Task: estimate the HSE06-D3(BJ)//r²SCAN+rVV10 with a ωB97M-V cluster correction result for the etch step (*Si)SiCl3 → *SiCl + SiCl2(g) (SiCl2 leaving; once the site has reacted with 2 HCl) on dimerized Si0.5Ge0.5(100)-(2×1) with all dimer atoms singly capped by chlorine (at the Si that loses its 2.04 Å and 2.38 Å bonds, starting from Cl at 2.04, 2.04, 2.04 Å and Si at 2.38 Å, 1.22 nm² surface cell) (remark: r2SCAN+rVV10 missed its lab check on barriers; includes the strain of a crowded layer; may include the relief of strain in an etched pit; one random arrangement of the alloy).
Answer: reverse barrier (from the adsorbed products) 0.62 eV